Simulation summary

PET-OMAD-S (machine-learned potential) run on Al₃In₃P₂N₃Sb (#25) finished: formation energy = -0.23 eV/atom
SCAN run on Pb₂SO (#51) (remark: doubtful: it includes the strain energy of another functional's geometry) finished: formation energy = -0.70 eV/atom
DFT-PBEsol run on BeZn₄Se₄Te (#160) finished: formation energy = -0.61 eV/atom
AM05 run on CoRh₃Bi₄P₄ (#1) (remark: doubtful: it includes the strain energy of another functional's geometry) finished: formation energy = -0.36 eV/atom